DFT results

* intermetallic Ru5Pt [P-6m2], point defect V_Ru× (site 1 of 3), +1.5% biaxial (0001) strain, 24-atom supercell, Ru-rich conditions: DFT (PBEsol) (remark: doubtful: it includes the strain energy of another functional's geometry) energy of formation 2.96 eV
* Ga3AlSb2As2 [Pmm2], neutral Sb-on-Al antisite (next to 4 Sb), 32-atom cell, from the pure elements: PET-OMat-S (machine-learned potential) energy of formation 1.67 eV
* mercury zinc tin phosphide HgZn2Sn3P6 [P-4m2], point defect P_Zn×, 24-atom supercell, referenced to the pure elements: DFT (PBE) energy of formation 2.66 eV
* WSeTe [P-6m2], neutral W vacancy (next to 6 Te), 24-atom cell, from the pure elements: PET-OMat-S+D3(BJ) (machine-learned potential) energy of formation 1.94 eV
* greenockite (cadmium sulfide), point defect S_i×, -1.6% biaxial (0001) strain, 36-atom supercell, Cd-rich conditions: SevenNet-0 (machine-learned potential) energy of formation 2.61 eV
* tin silicide SnSi7 [P3m1], point defect V_Sn×, Sn-rich limit, 32-atom supercell: DFT-LDA (remark: doubtful: it includes the strain energy of another functional's geometry) energy of formation 2.31 eV
* HfSSnTe3 [Pm], point defect S_Sn×, 24-atom supercell, referenced to the pure elements: PET-OMat-S (machine-learned potential) (remark: doubtful: it includes the strain energy of another functional's geometry) energy of formation 1.22 eV
* SnPtSSe3 [P3m1], neutral Cu interstitial, 24-atom cell, from the pure elements: PBE+D3(BJ) energy of formation 0.73 eV
* Pt3S2Se4 [P-3m1], neutral H interstitial, 36-atom cell, from the pure elements: r²SCAN+D3(BJ)-ATM (remark: doubtful: it includes the strain energy of another functional's geometry) energy of formation 0.74 eV
* CsRbNi2Cl6 [P-6m2], neutral F interstitial, 30-atom cell, from the pure elements: DFT (PBE) energy of formation -0.76 eV
* intermetallic WMo [C2/m], point defect V_W× (next to 2 Mo and 6 W), Mo-rich limit, 24-atom supercell: r²SCAN+SOC (remark: doubtful: it includes the strain energy of another functional's geometry) energy of formation 3.53 eV
* copper tin germanide Cu6SnGe [Pmm2], point defect V_Cu× (site 4 of 4), 32-atom supercell, referenced to the pure elements: DFT (PBEsol) energy of formation 0.54 eV
* GePt2Si [P4mm], point defect Pt_Ge×, 32-atom supercell, referenced to the pure elements: DFT (PBEsol) energy of formation 0.76 eV
* Pt3Se4Te2 [P-3m1], point defect V_Pt× (next to 3 Se and 3 Te), 36-atom supercell, referenced to the pure elements: PBE+D3(BJ) energy of formation 2.03 eV
* W [Im-3m], neutral B interstitial, 32-atom cell, from the pure elements: PBE+rVV10L (remark: doubtful: it includes the strain energy of another functional's geometry) energy of formation 2.28 eV
* Bi3Sb5 [R3m], neutral Bi vacancy, 32-atom cell, Bi-rich: DFT (PBE) energy of formation 1.58 eV